Simulation summary

Ca3Ag2Zn in P4/mmm, (110) surface, 5.1 Å film by DFT (PBEsol) → density of states N(E) averaged over approximately E_F ± 0.2 eV 0.846 states/eV per atom
Sc2ZrGa2 in P4/mbm by HISS → density of states N(E) averaged over approximately E_F ± 0.2 eV 0.897 states/eV per atom
Ir5Rh4 in Immm, (001) surface plane, 17.1 Å slab by r2SCAN+D3(BJ)-ATM+SOC → density of states N(E) averaged over approximately E_F ± 0.2 eV 1.089 states/eV per atom
Sr2IrZn in R3m by r2SCAN+SOC → density of states N(E) averaged over approximately E_F ± 0.2 eV 0.711 states/eV per atom, average Fermi velocity 4.008 10⁵ m/s
Mg5Ga4Al4 in I4/m, (100) surface plane, 7.7 Å slab by DFT (PBEsol) (remark: doubtful) → density of states N(E) averaged over approximately E_F ± 0.2 eV 0.388 states/eV per atom
VF3 in Pnma, (001) surface, 7.8 Å film by DFT (PBEsol) → density of states N(E) averaged over approximately E_F ± 0.2 eV 0.444 states/eV per atom, DOS spin polarization near E_F 100 %, max. atomic spin moment m_s 1.893 Bohr magnetons
ZrNb3Al2C2 in P3m1, (11-20) surface, 4.7 Å film by HSE06 hybrid DFT → density of states N(E) averaged over approximately E_F ± 0.2 eV 0.506 states/eV per atom
TaCo6Si6 in P6/mmm, (10-11) surface plane, 7.3 Å slab by DFT (PBEsol) → density of states N(E) averaged over approximately E_F ± 0.2 eV 0.717 states/eV per atom
In3Te in P4/mmm, (110) surface plane, 11.1 Å slab by r2SCAN meta-GGA (remark: doubtful) → density of states N(E) averaged over approximately E_F ± 0.2 eV 0.321 states/eV per atom
TaW4Mo4 in I4/mmm, (100) surface plane, 4.7 Å slab by HSE12s → density of states N(E) averaged over approximately E_F ± 0.2 eV 1.419 states/eV per atom
La3SnSb2 in Immm, (100) surface plane, 9.0 Å slab by r2SCAN meta-GGA → density of states N(E) averaged over approximately E_F ± 0.2 eV 0.359 states/eV per atom
Sc3CP in Cmcm, (110) surface plane, 6.6 Å slab by HSE03 → density of states N(E) averaged over approximately E_F ± 0.2 eV 0.568 states/eV per atom
La3Sb in Pm-3m by HSE06 hybrid DFT → density of states N(E) averaged over approximately E_F ± 0.2 eV 1.028 states/eV per atom, average Fermi velocity 4.704 10⁵ m/s
Sc3Au2CuZn3 in P-62m, (10-10) surface plane, 12.2 Å slab by vdW-DF → density of states N(E) averaged over approximately E_F ± 0.2 eV 0.842 states/eV per atom
hafnium monoboride (HfB) in Cmcm, (001) surface plane, 11.2 Å slab by r2SCAN meta-GGA → density of states N(E) averaged over approximately E_F ± 0.2 eV 0.512 states/eV per atom
AuAgSb in F-43m, (110) surface plane, 9.1 Å slab by r2SCAN+SOC (remark: doubtful) → density of states N(E) averaged over approximately E_F ± 0.2 eV 0.367 states/eV per atom